SiO2 on Si(001) under 1.5% biaxial tension, interstitial H (charge +1; 4.7 Å into the amorphous SiO2 from the interface; nearest its centre are H at 0.0 Å, O at 1.0 Å and O at 1.4 Å) in a stack by PBEsol on HSE06 geometries (remark: atoms' shifts narrowly missed their lab check; one small model of the interface) => defect-induced initial-state O 1s CLS of a single atom at 3.3 Å from the centre of the defect 1.09 eV, defect-induced initial-state O 1s binding-energy shift averaged over 3 atoms 3.4 Å from the defect center 0.96 eV